Compound, Space group, System, Method, Remark, Result
cubic tantalum monocarbide, Fm-3m, point defect Ni_Ta, r2SCAN, -, net Bader charge of nickel 0.48 e; local magnetic moment on Ni 0.0 μ_B; Ω_rel -0.1 Å^3; minimum Ni-C distance 1.98 Å
Ir(111) surface with a 1/4 ML (2×2) oxygen overlayer in fcc hollow sites, -, "O atom (bonded to C, and to Ir of the surface) of intact adsorbed CF3COOH, 0.98 nm⁻² coverage", PBEsol ΔSCF on r2SCAN+rVV10 geometries, "not checked against measurements; at best metastable, as a reacted form is lower; a bond of the surface opens", O 1s core-level shift (CLS) from O bound to C in gas-phase CF3COOH after conversion to the vacuum scale by adding the adsorbate-free surface's work function -3.20 eV
"H_i defect in amorphous In-Ga-Zn oxide, cation ratio In:Ga:Zn = 1:3:6", -, "+1 charge state, Ga–OH–Zn hydroxyl, d(Ga–O) = 1.89 Å, d(Zn–O) = 2.00 Å, d(H···O) = 2.17 Å to the next O", r2SCAN, a learned potential made the glass; this method's wavenumbers just missed their lab check, harmonic wavenumber of the O–H stretching mode 3664 cm^-1; interatomic distance of the O–H bond 0.969 Å; Bader charge of the hydrogen atom 0.58 e
zinc-blende silicon carbide, -, "point defect Ag_Si, charge state 0, 3 unpaired spins", HSE06, "from a small supercell, whose images affect the defect strongly", Ag self-force constant (same in all directions) 11.7 eV/Å²